At the rVV10 level, Ru2Cl3Br3 (Amm2) (remark: doubtful) shows an electronic density of states near the Fermi level (within about 0.4 eV) of 0.602 states/eV per atom.